| Formula | Space group | Case | Theory | Remark | Result |
|---|---|---|---|---|---|
| cubic InFeF₃ (indium iron fluoride) | Pm3̄m, #221 | Pb_In defect, 1 in 8 | r2SCAN-L | doubtful: the cells may be in different spin or electronic states, so their differences needn't come from the stated change | density of states within about 0.4 eV of the Fermi energy 0.501 states/eV per atom |
| tetragonal intermetallic Nb₂VRh | P4₂/mmc, #131 | Mo_V defect, 1 in 8 | r2SCAN | - | density of states within about 0.4 eV of the Fermi energy 0.962 states/eV per atom |
| NbMo3N4 | P3m1 | C substituting for N (site 4 of 8), 4.17% C | PBEsol | - | density of states within about 0.4 eV of the Fermi energy 0.365 states/eV per atom |
| hexagonal Zr₄InC₂Se | P6̄m2, #187 | Hf_Zr defect (site 2 of 2), 1 in 16 | TM | - | density of states within about 0.4 eV of the Fermi energy 0.252 states/eV per atom |
| trigonal ordered Hf₀.₅Zr₁.₅C | P3̄m1, #164 | Si_C defect (next to 6 Zr), 1 in 12 | SG4 | doubtful: the average over energy may be far from the value at the Fermi level itself, and can even change the other way | density of states within about 0.4 eV of the Fermi energy 0.809 states/eV per atom |
| tetragonal FeAl₃Si₂ (iron aluminum silicide) | I4cm, #108 | - | mBEEF | - | density of states within about 0.4 eV of the Fermi energy 0.226 states/eV per atom |
| orthorhombic intermetallic La₄Pt₃Ni | Pmm2, #25 | Pd_Ni defect, 1 in 4 | WC | - | density of states within about 0.4 eV of the Fermi energy 0.749 states/eV per atom |
| β1-Cu3Al | Fm-3m | - | LDA | - | density of states within about 0.4 eV of the Fermi energy 0.259 states/eV per atom |
| rhombohedral PtNi₃GeSi₃ | R3, #146 | Sb_Ge defect, 1 in 4 | PBEsol | doubtful: the average over energy may be far from the value at the Fermi level itself, and can even change the other way | density of states within about 0.4 eV of the Fermi energy 0.329 states/eV per atom |
| tetragonal intermetallic Pd₅AuIn₂ | I4/mmm, #139 | - | WC | doubtful | density of states within about 0.4 eV of the Fermi energy 0.538 states/eV per atom |
| monoclinic Hf₄Zr₂CN₅ | C2/m, #12 | - | SOGGA | - | density of states within about 0.4 eV of the Fermi energy 0.268 states/eV per atom |
| Co2PdAu6 | C2/m | - | r2SCAN | - | density of states within about 0.4 eV of the Fermi energy 0.411 states/eV per atom; spin polarization around the Fermi energy -30.99 %; G_H 32.29 GPa; E_VRH 90.55 GPa; maximum atom-resolved spin moment 2.079 μ_B; VRH Poisson's ratio 0.402 |
| tetragonal ordered Pd₄Se₀.₅S₀.₅ | P4̄, #81 | - | PBEsol | - | density of states within about 0.4 eV of the Fermi energy 0.576 states/eV per atom; ΔH_mix relative to Pd₄Se (P4̄21c) and Pd₄S (P4̄21c) 0.359 meV atom⁻¹ |
| Ta2Nb4As3P3 | Imm2 | - | r2SCAN | - | density of states within about 0.4 eV of the Fermi energy 0.211 states/eV per atom |
| tetragonal intermetallic ZrTi₂Al₅ | I4/mmm, #139 | - | r2SCAN | - | density of states within about 0.4 eV of the Fermi energy 0.480 states/eV per atom |
| SrRh2Ga2 | I4/mmm | neutral Ga vacancy, 25-atom cell | r2SCAN | - | density of states within about 0.4 eV of the Fermi energy 0.334 states/eV per atom |